| Compound | System | Functional | Remark | Result |
|---|---|---|---|---|
| slab model of the cubic ZrO2 (100) surface (Fm-3m, free-standing, 8 cation layers) | adsorbates: none, symmetry: constrained | r2SCAN+rVV10 | not checked against measurements | total energy of the corresponding bulk phase relative to the bulk m-phase (P21/c) 138.1 meV per cation |
| clean CoSi2(111) surface with Si–Co–Si trilayer termination | B atom (in B2H5; bonded to 4 H and B) of reacted B2H6 (split into B2H5 (on Co and Si) and H (on Co)), adsorption density 0.91 nm⁻² | r2SCAN on r2SCAN+rVV10 geometries | other products may be lower | ground-state Bader charge of B 1.79 e; final-state Bader charge of B, including the core-hole charge -0.20 e; gain in QTAIM electron population of the adsorbate due to the core hole (exaggerates the charge transfer) 0.80 |